First-principles data

When CN2OSe2 in P212121 is calculated with rev-vdW-DF2, the calculated lowest direct bandgap is 1.391 eV.

We ran HSE06 hybrid DFT on SrAsH in R3m (-1.5% biaxial strain in the (0001) plane) and found that its calculated lowest direct bandgap is 2.339 eV, its directional harmonic mean hole mass ⟨1/m_h*⟩⁻¹ is 0.271 m_e, its median of the energy distribution of optical transitions is 5.317 eV, its E_strain is 2.539 meV per atom and its average of the two in-plane principal stresses (tension taken as positive) is -1.176 GPa.